First-principles data

two-atom system of uncharged Sr and Tl in free space, lowest electronic state found, classical scattering by the repulsive part of the potential, by centre-of-mass energy by scalar-relativistic MP2 (remark: not checked against measurements) => diffusion cross-section Q⁽¹⁾ at E = 100 eV 5.65 Å², diffusion cross-section Q⁽¹⁾ at E = 300 eV 3.54 Å², diffusion cross-section Q⁽¹⁾ at E = 1000 eV 2.02 Å², diffusion cross-section Q⁽¹⁾ at E = 3000 eV 1.11 Å²
two-atom system of uncharged Cr and Hf in free space, lowest electronic state found, classical scattering by the repulsive part of the potential, by centre-of-mass energy by scalar-relativistic ωB97M-V (remark: not checked against measurements) => diffusion cross-section Q⁽¹⁾ at E = 100 eV 3.83 Å², diffusion cross-section Q⁽¹⁾ at E = 300 eV 2.52 Å², diffusion cross-section Q⁽¹⁾ at E = 1000 eV 1.48 Å², diffusion cross-section Q⁽¹⁾ at E = 3000 eV 0.807 Å²
two-atom system of uncharged Kr and Ag in free space, lowest electronic state found, classical scattering by the repulsive part of the potential, by centre-of-mass energy by scalar-relativistic CCSD(T) (remark: not checked against measurements) => diffusion cross-section Q⁽¹⁾ at E = 100 eV 4.75 Å², diffusion cross-section Q⁽¹⁾ at E = 300 eV 3.04 Å²
two-atom system of uncharged K and Ir in free space, lowest electronic state found, classical scattering by the repulsive part of the potential, by centre-of-mass energy by scalar-relativistic CCSD(T) (remark: not checked against measurements) => diffusion cross-section Q⁽¹⁾ at E = 100 eV 4.15 Å², diffusion cross-section Q⁽¹⁾ at E = 300 eV 2.65 Å², diffusion cross-section Q⁽¹⁾ at E = 1000 eV 1.48 Å², diffusion cross-section Q⁽¹⁾ at E = 3000 eV 0.772 Å²
two-atom system of uncharged Ge and Ba in free space, lowest electronic state found, classical scattering by the repulsive part of the potential, by centre-of-mass energy by scalar-relativistic PBE0 (remark: not checked against measurements) => diffusion cross-section Q⁽¹⁾ at E = 100 eV 5.10 Å², diffusion cross-section Q⁽¹⁾ at E = 300 eV 3.12 Å², diffusion cross-section Q⁽¹⁾ at E = 1000 eV 1.72 Å², diffusion cross-section Q⁽¹⁾ at E = 3000 eV 0.900 Å²
two-atom system of uncharged Rh and Os in free space, lowest electronic state found, classical scattering by the repulsive part of the potential, by centre-of-mass energy by scalar-relativistic CCSD(T) (remark: not checked against measurements; less sure, as one determinant describes the pair poorly) => diffusion cross-section Q⁽¹⁾ at E = 100 eV 4.83 Å²
two-atom system of uncharged Ru and Ba in free space, lowest electronic state found, classical scattering by the repulsive part of the potential, by centre-of-mass energy by scalar-relativistic PBE0 (remark: not checked against measurements) => diffusion cross-section Q⁽¹⁾ at E = 100 eV 5.15 Å², diffusion cross-section Q⁽¹⁾ at E = 300 eV 3.47 Å², diffusion cross-section Q⁽¹⁾ at E = 1000 eV 1.99 Å², diffusion cross-section Q⁽¹⁾ at E = 3000 eV 1.08 Å²
two-atom system of uncharged V and Bi in free space, lowest electronic state found, classical scattering by the repulsive part of the potential, by centre-of-mass energy by scalar-relativistic CCSD(T) (remark: not checked against measurements; less sure, as one determinant describes the pair poorly) => diffusion cross-section Q⁽¹⁾ at E = 100 eV 5.04 Å², diffusion cross-section Q⁽¹⁾ at E = 300 eV 3.10 Å², diffusion cross-section Q⁽¹⁾ at E = 1000 eV 1.66 Å², diffusion cross-section Q⁽¹⁾ at E = 3000 eV 0.891 Å²
two-atom system of uncharged F and As in free space, lowest electronic state found, classical scattering by the repulsive part of the potential, by centre-of-mass energy by scalar-relativistic ωB97M-V (remark: not checked against measurements) => diffusion cross-section Q⁽¹⁾ at E = 100 eV 2.56 Å², diffusion cross-section Q⁽¹⁾ at E = 300 eV 1.56 Å², diffusion cross-section Q⁽¹⁾ at E = 1000 eV 0.734 Å², diffusion cross-section Q⁽¹⁾ at E = 3000 eV 0.331 Å²
an isolated pair of neutral Mo and Tc atoms, lowest electronic state found, classical scattering by the repulsive part of the potential, by centre-of-mass energy by scalar-relativistic LDA (remark: not checked against measurements) => diffusion cross-section Q⁽¹⁾ at E = 100 eV 4.28 Å², diffusion cross-section Q⁽¹⁾ at E = 300 eV 2.94 Å², diffusion cross-section Q⁽¹⁾ at E = 1000 eV 1.74 Å², diffusion cross-section Q⁽¹⁾ at E = 3000 eV 0.927 Å²
an isolated pair of neutral P and Ga atoms, lowest electronic state found, classical scattering by the repulsive part of the potential, by centre-of-mass energy by scalar-relativistic r2SCAN (remark: not checked against measurements) => diffusion cross-section Q⁽¹⁾ at E = 100 eV 3.09 Å², diffusion cross-section Q⁽¹⁾ at E = 300 eV 1.82 Å², diffusion cross-section Q⁽¹⁾ at E = 1000 eV 0.951 Å², diffusion cross-section Q⁽¹⁾ at E = 3000 eV 0.445 Å²
an isolated pair of neutral Cu and Br atoms, lowest electronic state found, classical scattering by the repulsive part of the potential, by centre-of-mass energy by scalar-relativistic MP2 (remark: not checked against measurements) => diffusion cross-section Q⁽¹⁾ at E = 100 eV 3.62 Å²